Simulation summary

crystal & symmetry & functional & electron effective mass [electron masses] \\
\hline
Tl2BiU3O12 & R-3m & r²SCAN & 5.40 \\
MnV(P$_{2}$O$_{7}$)$_{2}$ & P1, no. 1 & r2SCAN+U & 3.70 \\
Cs$_{2}$MnAuSe$_{4}$ (cesium manganese gold selenide) & Amm2, no. 38 & r2SCAN+rVV10 & 0.61 \\
La$_{2}$O$_{2}$Se & P6$_{3}$/mmc, no. 194 & r²SCAN & 0.96 \\
Mg$_{3}$MoN$_{4}$ (magnesium molybdenum nitride) & Pmn2$_{1}$, no. 31 & r²SCAN & 3.50 \\
Rb$_{2}$MoI$_{2}$Cl$_{4}$ & I4/mmm, no. 139 & r2SCAN+U+rVV10 & 3.10 \\
ZnZr(SO$_{4}$)$_{3}$ & R3c, no. 161 & r²SCAN & 4.50 \\
GdWO$_{4}$I & C2/m, no. 12 & r²SCAN & 4.60 \\